Calculated properties

YNi2Si3 (#139) was studied in r²SCAN, where its width of hyperbolic range equals 0.00 eV and its mean interband ε2 from 800 to 2500 nm equals 29.
Within r²SCAN, NbPd4Au3 (#139) is found to have a width of hyperbolic range of 0.00 eV and a mean interband ε2 from 800 to 2500 nm of 37.
Ba2Ge2Bi (#127) was studied in r²SCAN+rVV10, where its width of hyperbolic range equals 0.00 eV and its mean interband ε2 from 800 to 2500 nm equals 24.
Gd2FeCoSi2 (P-4m2) was studied in r²SCAN, where its width of hyperbolic range equals 0.00 eV and its mean interband ε2 from 800 to 2500 nm equals 26.
Sc6ZnAs2 (P-62m) was studied in r²SCAN, where its width of hyperbolic range equals 0.00 eV and its mean interband ε2 from 800 to 2500 nm equals 21.
Within r²SCAN+rVV10, HgCd2In2Br6 (#10) is found to have a width of hyperbolic range of 1.13 eV and a mean interband ε2 from 800 to 2500 nm of 6.6.
Within r²SCAN, YMgGa4 (#187) is found to have a width of hyperbolic range of 0.07 eV and a mean interband ε2 from 800 to 2500 nm of 63.
Within r²SCAN, Sr2Cu4ZnSi3 (#115) is found to have a width of hyperbolic range of 0.00 eV and a mean interband ε2 from 800 to 2500 nm of 28.
Within r²SCAN, Ca8PdAg2 (C2/m) is found to have a width of hyperbolic range of 0.00 eV and a mean interband ε2 from 800 to 2500 nm of 27.
MgIn2Ga3 (#15) was studied in r²SCAN, where its width of hyperbolic range equals 0.00 eV and its mean interband ε2 from 800 to 2500 nm equals 90.
Within r²SCAN+rVV10, InSb3 (P4/nmm) is found to have a width of hyperbolic range of 0.32 eV and a mean interband ε2 from 800 to 2500 nm of 29.
Sc3IrPd2Al3 (#189) was studied in r²SCAN, where its width of hyperbolic range equals 0.00 eV and its mean interband ε2 from 800 to 2500 nm equals 42.
Within r²SCAN, Pd2InGa (#123) is found to have a width of hyperbolic range of 0.00 eV and a mean interband ε2 from 800 to 2500 nm of 10.
MnFeAl (#107) was studied in r²SCAN, where its width of hyperbolic range equals 0.00 eV and its mean interband ε2 from 800 to 2500 nm equals 21.
Ca2Ni3Cu4 (#69) was studied in r²SCAN, where its width of hyperbolic range equals 0.00 eV and its mean interband ε2 from 800 to 2500 nm equals 43.
AgAu5Sb6 (C2/m) was studied in r²SCAN, where its width of hyperbolic range equals 0.00 eV and its mean interband ε2 from 800 to 2500 nm equals 46.